r2SCAN+rVV10 predicts that a (110) slab of ordered MgSe₀.₂S₀.₈ in I4/mmm has a surface energy γ of 0.58 J m-2.
r²SCAN gives a (210) slab of D03 Ta₃W in Fm3̄m a surface energy γ of 3.03 J m-2.
r²SCAN gives a (100) slab of Bi₃Ta₁₂O₃₂(AsO₄) in Cm a surface energy γ of 0.91 J m-2.
r²SCAN predicts that a (111) slab of IrCdIn in Pmmm has a surface energy γ of 1.15 J m-2.
r²SCAN predicts that a (211) slab of AcZn in Pm3̄m has a surface energy γ of 0.84 J m-2.
r²SCAN predicts that a (101) slab of HfCoAs in Pnma (no spin) has a surface energy γ of 1.83 J m-2.
r²SCAN predicts that the (100) surface of Cu4TeSe5 in Pmmn has a surface energy γ of 0.25 J m-2.
r²SCAN gives a (111) slab of C38-type MnAlGe a surface energy γ of 1.20 J m-2.
r2SCAN+U+rVV10 predicts that a (111) slab of CoPt₃O₆ in Cmmm has a surface energy γ of 2.09 J m-2.
r²SCAN predicts that a (102) slab of Y₂Si₂O₇ in P2₁/c has a surface energy γ of 1.18 J m-2.
r²SCAN gives a (100) slab of MgIr₄B₄ in P4₂/n a surface energy γ of 1.29 J m-2.
r²SCAN gives a (100) slab of Mg₂VN₃ in Cmc2₁ a surface energy γ of 1.38 J m-2.
r²SCAN gives the (321) surface of Mg4Ag3Sn in Im-3m a surface energy γ of 0.78 J m-2.
r²SCAN predicts that a (201̄) slab of Y₅Si₄ in P2₁/c has a surface energy γ of 1.26 J m-2.
r²SCAN gives a (0001) slab of CoNiSi₄ in R3̄m (no spin) a surface energy γ of 1.50 J m-2.
r²SCAN predicts that a (010) slab of ErFe₅Al₇ in Imm2 has a surface energy γ of 1.83 J m-2.